DFT results

1. CdMgZn2O4 [Amm2]: DFT-PBEsol average distance from Mg to its 4 nearest neighbors 1.999 Å
2. MgZnGe<sub>2</sub>O<sub>6</sub> [Cm]: DFT-PBEsol average distance from Mg to its 4 nearest neighbors 1.963 Å, average distance from Zn to its 4 nearest neighbors 2.080 Å